RuCr3Sr8O16 in No. 97; r2SCAN+U shifted to the HSE06 gap; real part of the refractive index at 589 nm with the electric field perpendicular to c 2.62; c-axis refractive index at 589 nm 2.38